Computed values

* KZnMnCl5 (space group C2/c): r²SCAN+U+rVV10 electron effective mass 0.55 electron masses